Simulation summary

Hf4NbMoC5N (P1) / DFT (r2SCAN) / crystallographic density Dx: 11.52 g/cm3 / average distance from each atom to its closest neighbor: 2.220 Å / a: 5.383 Å / lattice parameter b: 5.495 Å / unit cell dimension c: 5.495 Å / average distance between N and its 6 nearest neighbours: 2.283 Å
GaSi2P (I-42d) / hybrid DFT (HSE06) / crystallographic density Dx: 3.257 g/cm3 / average distance from each atom to its closest neighbor: 2.328 Å / a: 5.453 Å / unit cell dimension c: 10.76 Å / average distance between Ga and its 4 nearest neighbours: 2.398 Å
Pb3SnTeSSe2 (C2/m) / DFT (r2SCAN) / crystallographic density Dx: 7.440 g/cm3 / average distance from each atom to its closest neighbor: 3.049 Å / a: 28.79 Å / lattice parameter b: 4.373 Å / unit cell dimension c: 7.535 Å / lattice angle β of the conventional cell: 95.31 degrees
Nb5CrRuPd (Pmm2) / DFT (PBEsol) / crystallographic density Dx: 9.374 g/cm3 / average distance from each atom to its closest neighbor: 2.562 Å / a: 5.058 Å / lattice parameter b: 5.058 Å / unit cell dimension c: 5.013 Å / average distance between Cr and its 14 nearest neighbours: 2.926 Å
Y6P5Bi (C2/m) / DFT (r2SCAN) / crystallographic density Dx: 5.119 g/cm3 / average distance from each atom to its closest neighbor: 2.817 Å / a: 7.100 Å / lattice parameter b: 12.28 Å / unit cell dimension c: 7.083 Å / lattice angle β of the conventional cell: 109.5 degrees
VSnSe4 (P-1) / r2SCAN+D3(BJ) / crystallographic density Dx: 5.785 g/cm3 / average distance from each atom to its closest neighbor: 2.565 Å / average distance between V and its 6 nearest neighbours: 2.544 Å
Au5CuNi3 (Fmm2) / DFT (PBEsol) / crystallographic density Dx: 15.90 g/cm3 / average distance from each atom to its closest neighbor: 2.626 Å / a: 3.596 Å / lattice parameter b: 11.93 Å / unit cell dimension c: 11.93 Å / average distance between Cu and its 12 nearest neighbours: 2.719 Å
ZnCdSn6Te8 (I4/mmm) / DFT (r2SCAN) / crystallographic density Dx: 6.466 g/cm3 / average distance from each atom to its closest neighbor: 3.046 Å / a: 6.277 Å / unit cell dimension c: 24.91 Å / average distance between Cd and its 6 nearest neighbours: 3.124 Å / average distance between Zn and its 6 nearest neighbours: 3.053 Å
MgCdSn2F12 (I4/mmm) / DFT (r2SCAN) / crystallographic density Dx: 3.552 g/cm3 / average distance from each atom to its closest neighbor: 1.951 Å / a: 5.768 Å / unit cell dimension c: 16.93 Å / average distance between Cd and its 6 nearest neighbours: 2.243 Å
MoCoSi (Pnma) / DFT (r2SCAN) / crystallographic density Dx: 8.184 g/cm3 / average distance from each atom to its closest neighbor: 2.336 Å / a: 6.019 Å / lattice parameter b: 3.586 Å / unit cell dimension c: 6.881 Å / average distance between Mo and its 11 nearest neighbours: 2.680 Å
Hf3C (P6322) / DFT (r2SCAN) / crystallographic density Dx: 12.59 g/cm3 / average distance from each atom to its closest neighbor: 2.266 Å / a: 5.623 Å / unit cell dimension c: 5.276 Å / average distance between C and its 6 nearest neighbours: 2.266 Å
Sn2Pb2GeSTe4 (Imm2) / DFT (r2SCAN) / crystallographic density Dx: 6.639 g/cm3 / average distance from each atom to its closest neighbor: 2.894 Å / a: 4.432 Å / lattice parameter b: 22.08 Å / unit cell dimension c: 6.477 Å / ⟨dNN⟩ for Ge: 2.325 Å